First-principles data

[r2SCAN on HSE06 geometries] wurtzite GaN [P63mc], interstitial Au, charge 0, spin 1/2, about C1 symmetry, nucleus: Ga with 4 N at 1.93 to 1.95 Å, 4.92 Å from the atom with the most spin (remark: the isotropic part lacks core polarization; in a test radical the isotropic part was over 25% off the all-electron value): A_iso(⁶⁹Ga) = 99.7 MHz, Ga-69 dipolar hyperfine constant A_dip (A∥ = A_iso + 2A_dip) = 4.25 MHz